Relaxed structures from a DFT study of SiH2Cl adsorbed on Si-terminated TaSi2(10-12) precovered with 7.9 CH3 per nm²

They can include metastable forms and reference structures, such as a clean host or a free molecule. Learned potentials proposed many of the starting structures, and made any amorphous part.

A slab (C12ClH38Si61Ta27), relaxed in rev-vdW-DF2 with the first 45 atoms held:
139
Lattice="14.3049 0 0 -4.6427 10.6756 0 0 0 22.5" pbc="T T F"
Si 10.787 1.638 6
Si 6.519 2.264 6.038
Si -0.298 5.197 6
Si 9.74 5.822 6.038
Si 2.923 8.755 6
Si -1.344 9.381 6.038
Si 13.721 0.529 6.488
Si 2.636 4.087 6.488
Si 5.857 7.646 6.488
Ta 8.317 0.564 6.88
Si 4.068 1.101 6.86
Ta 11.538 4.123 6.88
Si 7.289 4.66 6.86
Ta 0.454 7.681 6.88
Si 10.509 8.218 6.86
Ta 0.257 3.004 7.31
Ta 3.478 6.563 7.31
Ta 6.698 10.121 7.31
Ta 1.67 0.107 7.74
Ta 4.891 3.665 7.74
Ta 8.112 7.224 7.74
Si 9.069 3.049 7.759
Si -2.015 6.607 7.759
Si 1.205 10.166 7.759
Si 12.182 1.921 8.132
Si 1.098 5.48 8.132
Si 4.319 9.038 8.132
Si 6.761 2.045 8.581
Si 2.493 2.671 8.62
Si 9.981 5.604 8.581
Si 5.714 6.229 8.62
Si -1.103 9.162 8.581
Si 8.935 9.788 8.62
Si 9.695 0.936 9.069
Si -1.389 4.494 9.069
Si 1.831 8.053 9.069
Si 0.042 1.508 9.442
Si 3.263 5.067 9.442
Si 6.483 8.625 9.442
Ta 4.291 0.971 9.461
Ta 7.512 4.53 9.461
Ta 10.733 8.088 9.461
Ta 10.536 3.411 9.891
Ta -0.548 6.97 9.891
Ta 2.672 10.528 9.891
Ta 11.93 0.497 10.296
Si 5.014 3.431 10.296
Si 8.29 7.026 10.298
Ta 4.091 7.646 10.268
Si -2.834 10.564 10.346
Ta 0.875 4.099 10.401
Si 8.17 2.305 10.683
Si 11.364 5.881 10.671
Si 0.334 9.417 10.688
Si 1.73 6.671 11.083
Si 9.215 9.575 11.145
Si 4.904 10.188 11.134
Si 12.834 3.081 11.202
Si 5.92 6.047 11.216
Si 2.634 2.482 11.377
Si 8.866 4.958 11.736
Si 5.654 1.363 11.849
Si -2.239 8.461 11.82
Ta 3.556 5.021 11.959
Ta 6.745 8.542 11.986
Ta 0.17 1.286 12.105
Si 10.298 1.928 12.149
Si -0.833 5.456 12.057
Si 2.496 9.074 12.234
Ta 3.397 0.192 12.346
Ta 6.519 3.814 12.288
Ta 9.696 7.335 12.443
Ta 11.14 4.413 12.749
Si 4.396 7.568 12.82
Ta 0.157 7.88 12.772
Si 11.993 0.298 12.89
Ta 7.948 0.904 12.894
Si 1.228 4.885 13.185
Si 7.285 6.304 13.229
Si 4.202 2.855 13.293
Si 8.784 3.267 13.493
Si -2.358 6.71 13.724
Si 9.153 9.564 13.732
Si 5.142 9.901 13.736
Si 12.56 2.461 13.768
Si 0.921 10.261 13.771
H 0.639 1.686 13.863
Si 2.395 6.896 13.916
Si 1.54 0.127 14.027
H 3.366 0.591 14.118
H 9.384 7.067 14.732
H 10.759 4.453 14.822
H 0.004 7.719 14.829
C 0.789 4.211 14.919
H 1.054 3.152 15.024
C 9.701 4.031 14.973
C 6.708 5.817 15.011
C 10.47 7.182 14.967
C -1.041 7.307 15.021
H -0.282 4.327 15.128
C 8.019 1.132 15.212
C 4.198 2.894 15.198
H 6.648 4.73 15.186
H 5.706 6.238 15.179
H 9.136 4.85 15.43
H 7.297 1.898 15.542
H 4.247 3.946 15.515
H 10.629 8.143 15.463
H 9 1.424 15.618
H 5.096 2.383 15.579
H -0.815 6.426 15.643
H -1.499 8.086 15.643
C 5.277 9.428 15.587
C 8.492 9.49 15.55
H 7.752 0.206 15.73
C 12.562 2.23 15.683
H 3.32 2.42 15.655
H 9.873 3.244 15.721
H 1.355 4.765 15.678
H 10.656 6.374 15.696
H 5.854 8.508 15.733
H 7.915 8.56 15.653
C 0.773 10.21 15.683
H 7.394 6.239 15.766
C 2.727 6.775 15.796
H 7.831 10.329 15.782
H -0.257 9.921 15.933
H 11.67 1.654 15.978
H 13.454 1.7 16.041
H 4.265 9.283 15.986
H 3.298 5.87 16.051
H 3.313 7.642 16.13
H 1.459 9.454 16.096
Cl 1.651 0.485 16.151
H 5.629 0.487 16.18
H 12.511 3.207 16.186
H 5.737 10.234 16.177
H 9.304 9.489 16.286
H 1.787 6.765 16.369

A slab (C12ClH38Si61Ta27), relaxed in rev-vdW-DF2 with the first 45 atoms held:
139
Lattice="14.3049 0 0 -4.6427 10.6756 0 0 0 22.5" pbc="T T F"
Si 10.787 1.638 6
Si 6.519 2.264 6.038
Si -0.298 5.197 6
Si 9.74 5.822 6.038
Si 2.923 8.755 6
Si -1.344 9.381 6.038
Si 13.721 0.529 6.488
Si 2.636 4.087 6.488
Si 5.857 7.646 6.488
Ta 8.317 0.564 6.88
Si 4.068 1.101 6.86
Ta 11.538 4.123 6.88
Si 7.289 4.66 6.86
Ta 0.454 7.681 6.88
Si 10.509 8.218 6.86
Ta 0.257 3.004 7.31
Ta 3.478 6.563 7.31
Ta 6.698 10.121 7.31
Ta 1.67 0.107 7.74
Ta 4.891 3.665 7.74
Ta 8.112 7.224 7.74
Si 9.069 3.049 7.759
Si -2.015 6.607 7.759
Si 1.205 10.166 7.759
Si 12.182 1.921 8.132
Si 1.098 5.48 8.132
Si 4.319 9.038 8.132
Si 6.761 2.045 8.581
Si 2.493 2.671 8.62
Si 9.981 5.604 8.581
Si 5.714 6.229 8.62
Si -1.103 9.162 8.581
Si 8.935 9.788 8.62
Si 9.695 0.936 9.069
Si -1.389 4.494 9.069
Si 1.831 8.053 9.069
Si 0.042 1.508 9.442
Si 3.263 5.067 9.442
Si 6.483 8.625 9.442
Ta 4.291 0.971 9.461
Ta 7.512 4.53 9.461
Ta 10.733 8.088 9.461
Ta 10.536 3.411 9.891
Ta -0.548 6.97 9.891
Ta 2.672 10.528 9.891
Ta 11.93 0.496 10.296
Si 5.022 3.433 10.319
Si 8.286 7.014 10.299
Ta 4.09 7.645 10.264
Si -2.834 10.564 10.347
Ta 0.878 4.102 10.401
Si 8.158 2.31 10.69
Si 11.364 5.883 10.671
Si 0.334 9.419 10.686
Si 1.724 6.677 11.086
Si 9.211 9.569 11.148
Si 4.903 10.191 11.135
Si 12.839 3.079 11.2
Si 5.913 6.027 11.194
Si 2.637 2.481 11.376
Si 8.866 4.949 11.734
Si -2.24 8.459 11.816
Si 5.659 1.378 11.855
Ta 3.529 5.02 11.953
Ta 6.729 8.535 11.987
Ta 0.171 1.281 12.107
Si 10.31 1.92 12.145
Si -0.835 5.459 12.052
Si 2.496 9.075 12.236
Ta 3.403 0.191 12.345
Ta 6.525 3.828 12.351
Ta 9.697 7.329 12.45
Ta 11.147 4.411 12.746
Si 4.386 7.556 12.813
Ta 0.152 7.887 12.773
Si 11.997 0.285 12.891
Ta 7.954 0.9 12.896
Si 1.211 4.892 13.192
Si 7.3 6.304 13.172
Si 4.178 2.863 13.305
Si 8.822 3.249 13.494
Si -2.356 6.707 13.726
Si 9.158 9.558 13.737
Si 5.132 9.882 13.736
Si 12.564 2.454 13.764
Si 0.927 10.266 13.771
H 0.667 1.665 13.866
Si 2.384 6.893 13.915
Si 1.547 0.109 14.026
H 3.374 0.592 14.116
H 6.264 4.294 14.551
C 6.546 5.382 14.688
H 10.792 4.439 14.819
H 9.387 7.054 14.756
H 0.006 7.728 14.829
C 0.744 4.23 14.923
H 0.918 3.152 15.013
C 9.736 4.011 14.976
H 5.609 5.875 14.984
C 10.474 7.176 14.976
C -1.044 7.328 15.019
H -0.315 4.427 15.14
C 8.028 1.135 15.216
C 4.054 2.885 15.208
H 9.18 4.83 15.442
H 7.307 1.903 15.546
H 7.244 5.369 15.539
H 10.634 8.137 15.471
C 8.477 9.464 15.547
H 9.01 1.422 15.622
H 3.085 2.526 15.576
H 4.202 3.918 15.558
H -1.505 8.122 15.621
H 7.907 8.528 15.63
C 5.261 9.387 15.583
H 7.758 0.21 15.734
C 12.573 2.206 15.678
H 4.836 2.255 15.656
H 9.919 3.225 15.722
H 1.359 4.726 15.684
H 10.676 6.37 15.702
H -0.828 6.461 15.661
H 5.816 8.449 15.713
C 0.785 10.209 15.684
C 2.711 6.766 15.796
H 7.808 10.296 15.782
H -0.25 9.942 15.94
H 11.671 1.646 15.972
H 13.455 1.652 16.024
H 3.29 5.863 16.044
H 4.246 9.262 15.98
H 3.286 7.636 16.14
H 1.456 9.434 16.089
Cl 1.656 0.425 16.157
H 5.67 0.477 16.184
H 12.549 3.178 16.192
H 5.742 10.172 16.184
H 9.281 9.459 16.292
H 1.769 6.738 16.365

A slab (C12ClH38Si61Ta27), relaxed in rev-vdW-DF2 with the first 45 atoms held:
139
Lattice="14.3049 0 0 -4.6427 10.6756 0 0 0 22.5" pbc="T T F"
Si 10.787 1.638 6
Si 6.519 2.264 6.038
Si -0.298 5.197 6
Si 9.74 5.822 6.038
Si 2.923 8.755 6
Si -1.344 9.381 6.038
Si 13.721 0.529 6.488
Si 2.636 4.087 6.488
Si 5.857 7.646 6.488
Ta 8.317 0.564 6.88
Si 4.068 1.101 6.86
Ta 11.538 4.123 6.88
Si 7.289 4.66 6.86
Ta 0.454 7.681 6.88
Si 10.509 8.218 6.86
Ta 0.257 3.004 7.31
Ta 3.478 6.563 7.31
Ta 6.698 10.121 7.31
Ta 1.67 0.107 7.74
Ta 4.891 3.665 7.74
Ta 8.112 7.224 7.74
Si 9.069 3.049 7.759
Si -2.015 6.607 7.759
Si 1.205 10.166 7.759
Si 12.182 1.921 8.132
Si 1.098 5.48 8.132
Si 4.319 9.038 8.132
Si 6.761 2.045 8.581
Si 2.493 2.671 8.62
Si 9.981 5.604 8.581
Si 5.714 6.229 8.62
Si -1.103 9.162 8.581
Si 8.935 9.788 8.62
Si 9.695 0.936 9.069
Si -1.389 4.494 9.069
Si 1.831 8.053 9.069
Si 0.042 1.508 9.442
Si 3.263 5.067 9.442
Si 6.483 8.625 9.442
Ta 4.291 0.971 9.461
Ta 7.512 4.53 9.461
Ta 10.733 8.088 9.461
Ta 10.536 3.411 9.891
Ta -0.548 6.97 9.891
Ta 2.672 10.528 9.891
Ta 11.95 0.513 10.317
Si 5.053 3.467 10.345
Ta 0.862 4.079 10.276
Si 8.254 6.992 10.278
Ta 4.089 7.613 10.325
Si -2.834 10.578 10.325
Si 0.327 9.427 10.637
Si 8.185 2.337 10.691
Si 11.402 5.851 10.672
Si 9.207 9.593 11.127
Si 4.94 10.218 11.136
Si 12.801 3.053 11.171
Si 1.691 6.658 11.175
Si 2.681 2.487 11.275
Si 5.915 5.997 11.327
Si 5.661 1.376 11.747
Si -2.21 8.512 11.677
Si 8.851 4.891 11.884
Ta 3.454 4.989 12.009
Ta 6.823 8.579 11.996
Ta 0.258 1.359 12.142
Si 2.465 8.986 12.134
Si 10.323 1.975 12.172
Si -0.778 5.476 12.197
Ta 3.4 0.223 12.295
Ta 9.731 7.33 12.271
Ta 6.528 3.735 12.505
Ta 7.943 0.836 12.731
Ta 0.039 7.994 12.742
Si 1.007 3.819 12.836
Ta 11.18 4.489 12.905
Si 4.509 7.796 12.896
Si 12.08 0.383 12.953
Si 4.055 2.771 13.305
Si 7.473 6.343 13.301
Si -2.355 6.907 13.514
Si 0.976 10.27 13.524
Si 12.906 2.683 13.778
Si 8.889 3.054 13.785
Si 1.287 5.947 13.763
Si 9.155 9.395 13.775
Si 5.256 10.063 13.784
H 0.846 1.407 13.918
Si -3.068 10.565 13.975
H 3.334 0.571 14.065
H 3.929 5.471 14.099
C 4.156 6.564 14.303
C 6.258 3.786 14.8
H -0.377 8.204 14.803
H 7.532 0.777 14.872
H 5.081 6.506 14.896
C 6.551 0.232 15.046
H 3.358 6.941 14.955
C -1.393 7.692 14.963
H 2.37 2.64 15.129
C 3.457 2.801 15.124
H 5.482 4.5 15.101
H 5.949 2.812 15.199
C 11.312 4.772 15.213
C 7.772 6.324 15.188
H 7.137 4.06 15.382
H 8.426 5.474 15.425
H -1.978 8.489 15.441
H 8.312 7.232 15.458
H 5.947 0.936 15.634
C -1.009 2.476 15.643
H 3.666 3.768 15.6
H -2.029 5.162 15.569
H 10.539 5.479 15.559
C 8.59 9.522 15.613
H 3.908 2.011 15.74
C 9.065 2.74 15.675
C 1.303 5.697 15.671
H -1.171 6.919 15.708
H 7.598 9.084 15.733
C 5.252 9.647 15.666
H 2.185 10.048 15.672
H -0.144 1.821 15.803
H 9.956 2.104 15.8
H 11.166 3.84 15.762
H 6.876 6.246 15.821
H 5.701 8.671 15.899
H 2.092 5.011 16.003
H 0.339 5.257 15.97
H 4.209 9.625 16.016
H 8.558 10.562 15.957
Cl 1.807 0.05 16.127
H 8.195 2.199 16.067
H -0.8 3.45 16.105
H 12.428 2.048 16.169
H 1.414 6.659 16.194
H 9.308 8.98 16.246
H 5.781 10.419 16.244
H 9.206 3.64 16.288

A slab (C12H36Si60Ta27), relaxed in rev-vdW-DF2 with the first 45 atoms held:
135
Lattice="14.3049 0 0 -4.6427 10.6756 0 0 0 22.5" pbc="T T F"
Si 10.787 1.638 6
Si 6.519 2.264 6.038
Si -0.298 5.197 6
Si 9.74 5.822 6.038
Si 2.923 8.755 6
Si -1.344 9.381 6.038
Si 13.721 0.529 6.488
Si 2.636 4.087 6.488
Si 5.857 7.646 6.488
Ta 8.317 0.564 6.88
Si 4.068 1.101 6.86
Ta 11.538 4.123 6.88
Si 7.289 4.66 6.86
Ta 0.454 7.681 6.88
Si 10.509 8.218 6.86
Ta 0.257 3.004 7.31
Ta 3.478 6.563 7.31
Ta 6.698 10.121 7.31
Ta 1.67 0.107 7.74
Ta 4.891 3.665 7.74
Ta 8.112 7.224 7.74
Si 9.069 3.049 7.759
Si -2.015 6.607 7.759
Si 1.205 10.166 7.759
Si 12.182 1.921 8.132
Si 1.098 5.48 8.132
Si 4.319 9.038 8.132
Si 6.761 2.045 8.581
Si 2.493 2.671 8.62
Si 9.981 5.604 8.581
Si 5.714 6.229 8.62
Si -1.103 9.162 8.581
Si 8.935 9.788 8.62
Si 9.695 0.936 9.069
Si -1.389 4.494 9.069
Si 1.831 8.053 9.069
Si 0.042 1.508 9.442
Si 3.263 5.067 9.442
Si 6.483 8.625 9.442
Ta 4.291 0.971 9.461
Ta 7.512 4.53 9.461
Ta 10.733 8.088 9.461
Ta 10.536 3.411 9.891
Ta -0.548 6.97 9.891
Ta 2.672 10.528 9.891
Ta 11.944 0.503 10.281
Si 5.042 3.448 10.315
Si 8.308 7.028 10.321
Ta 4.095 7.653 10.267
Si -2.827 10.565 10.296
Ta 0.877 4.091 10.387
Si 8.169 2.3 10.698
Si 11.363 5.891 10.674
Si 0.325 9.419 10.689
Si 1.72 6.687 11.102
Si 4.905 10.21 11.14
Si 12.797 3.1 11.166
Si 5.908 6.016 11.189
Si 9.14 9.576 11.341
Si 2.658 2.5 11.352
Si 8.874 4.947 11.757
Si -2.253 8.479 11.837
Si 5.668 1.378 11.891
Ta 3.53 5.029 11.946
Ta 0.255 1.395 11.954
Ta 6.687 8.525 11.955
Si -0.803 5.439 12.061
Si 10.395 1.874 12.203
Si 2.5 9.064 12.224
Ta 3.324 0.214 12.293
Ta 6.538 3.818 12.358
Ta 9.723 7.333 12.534
Ta 11.147 4.399 12.759
Si 4.356 7.548 12.825
Ta 0.107 7.913 12.777
Si 12.138 0.208 12.879
Ta 7.98 0.87 12.912
Si 1.237 4.68 13.14
Si 7.292 6.328 13.156
Si 4.174 2.86 13.266
Si -3.629 9.995 13.336
Si 8.851 3.223 13.506
Si -2.216 6.68 13.556
Si 12.646 2.417 13.731
Si 5.183 9.844 13.741
Si 0.917 10.274 13.717
Si 2.305 6.801 13.848
H 6.276 4.304 14.538
C 6.546 5.398 14.668
C 9.385 7.461 14.831
H 0.964 2.86 14.87
C 0.868 3.956 14.87
H 10.767 4.506 14.858
H -0.225 7.895 14.873
C 9.78 3.943 15.011
H 5.602 5.88 14.959
C -1.187 7.298 15.042
H 8.632 8.239 15.044
C 8.049 0.978 15.24
C 3.969 2.64 15.158
H -0.15 4.214 15.194
C -3.63 10.196 15.246
H 8.99 6.531 15.265
H 1.284 0.568 15.444
H 10.271 7.7 15.435
H 3.219 1.896 15.461
H 7.243 5.4 15.52
H 7.309 1.72 15.587
C 12.576 2.046 15.629
H 4.936 2.353 15.592
H 3.683 3.614 15.58
H 1.587 4.359 15.598
H 9.176 4.672 15.562
H -0.85 6.427 15.624
H 6.377 8.609 15.561
C 5.599 9.387 15.554
C 0.624 10.322 15.62
H 7.802 0.026 15.73
H 9.021 1.286 15.655
H 10.053 3.117 15.68
C 2.642 6.747 15.734
H -1.772 7.964 15.689
H 9.689 9.999 15.689
H -2.896 9.555 15.753
H -0.455 10.235 15.816
H 11.675 1.461 15.868
H 13.451 1.462 15.947
H 3.427 6.025 16.008
H 1.115 9.432 16.047
H 5.655 0.523 16.145
H 2.976 7.747 16.052
H 4.713 9.009 16.087
H 5.972 10.26 16.111
H 12.545 2.978 16.214
H 1.73 6.506 16.301
